Computed values

Compound  Case  Theory  Remark  W 4f7/2 binding energy (referenced to the Fermi level, calibrated to one measured line) [eV]  W 4f7/2 BE shift from the substrate signal [eV]
adsorbate-free W(110)  surface W atom (bonded to H and 10 W, and to As of the adsorbate; level with the adsorbate-free surface's top heavy atom; one of 3 alike) beside reacted AsH3 (split into As (on W) and 3 × H (on W)), adsorbed at a surface density of 0.88 × 10¹⁴ per cm²  RPBE ΔSCF on r2SCAN+rVV10 geometries  its lab check passed, but had no case like this; other products may be lower  31.29  -0.10